magnesite (magnesium carbonate) / DFT (r2SCAN) (remark: of the electrons alone, at long wavelengths) / optical index n: 1.62 / refractive index anisotropy (Δn): 0.175; vs measured: refractive index = 1.65 (magnesite, at 589 nm, mean of the principal indices), size of the birefringence = 0.191 (magnesite, at 589 nm)